First-principles data

SiSe2 in I-42d, (110) surface, 8.0 Å film by AM05 → ionization potential 6.12 eV
bcc Fe in Im-3m, (111) surface, 5.6 Å film by PBEsol → mean distance to the nearest neighbour 2.360 Å, distance between the film's outermost nuclei 4.695 Å, shortest distance between two atoms 2.348 Å
1T-SnSSe, 2D form, thickness 1 layer by PBEsol+D3 (remark: doubtful) → ionization potential 6.28 eV
CuAg$_3$ in #221 by EAM (force field) → shear modulus (Hill average) 36.29 GPa, Young's modulus (Hill average) 98.83 GPa, energy of mixing from Ag and Cu in the Fm-3m structure 83.36 meV/atom, Poisson's ratio (Hill average) 0.362, longitudinal speed of sound in a polycrystal 4.057 km/s, transverse speed of sound in a polycrystal 1.889 km/s
In$_3$Al$_2$GaP$_2$As$_4$ in #5 by WC → calculated band gap 0.44 eV
In$_2$GaAsSb$_2$ in #156, substitutional Sn on the Sb site (next to 1 Ga and 3 In), substituted fraction x = 1/8 by r2SCAN → lattice constant a 4.412 Å, lattice constant c 10.98 Å, mean distance from the doped site to its 4 nearest neighbours 2.730 Å, change in volume per atom -0.255 %
TaWSe$_4$ in #12 by PBE (remark: doubtful) → density of states within about 0.4 eV of the Fermi level 0.448 states/eV per atom
(111)-oriented cuprite Cu$_2$O surface, 9.9 Å thin film by rigid-ion Morse (force field) → surface energy 0.72 J/m²